At the LDA level, CaPb2 (P63/mmc) shows a volume of 29.1 Å3/atom.
At the PBEsol level, orthorhombic PtNiGeSi (Pmc21) shows an average DOS within approximately ±0.2 eV of the Fermi level of 0.255 states/eV per atom.
According to MACE-MPA-0 (machine-learned potential), tetragonal Cd3Zn2O5 (I4/mmm) has a ΔEf of -1.22 eV/atom.
According to GFN1-xTB (tight binding), monoclinic Ga3AlN4 (Pm) ((001) biaxial strain, ε∥ = -2.25%, ε⊥ = 0) has an E_strain of 10.12 meV atom⁻¹ and an avg. in-plane stress (+ = tension) of -5.925 GPa.
According to PET-OMat-S (machine-learned potential), tetragonal MnFeCo3Pt3 (P4mm) has a K0 of 129 GPa.
At the PET-OMat-S (machine-learned potential) level, tetragonal CrFe2Ni (P4mm) shows a volume of 11.2 Å3/atom.
According to PBE, monoclinic InGaN2 (Cm) has a minimum distance from Ga to its nearest neighbors of 1.961 Å and a d_max from Ga to its first coordination shell of 2.030 Å.
According to HSE06@PBE, a sheet of Sb2SeTe2 (-0.5% uniaxial strain along a shortest lattice vector) (remark: doubtful) has an electron affinity χ of 4.33 eV.
According to rigid-ion Morse (force field), monoclinic MgZnO2 (Cm) (-1% [100] uniaxial strain) has an E_strain of 0.297 meV atom⁻¹ and a tension-positive uniaxial stress of -0.810 GPa.
According to PBE, monoclinic GaAl3PAs3 (Cm) (+0.8% [010] uniaxial strain) has a hole effective mass mh* harmonically averaged over directions of 0.217 m0, an E_strain of 0.482 meV atom⁻¹ and a tension-positive uniaxial stress of 0.868 GPa.
According to PBEsol, a nanosheet of BiSbSe3 has a unit cell dimension a of 4.049 Å, an average distance from each atom to its closest neighbor of 2.844 Å and a thickness between the outermost atoms of 6.916 Å.
At the PET-OMat-S (machine-learned potential) level, monoclinic Cd4SSeTe2 (Pm) shows a volume of 32.0 Å3/atom.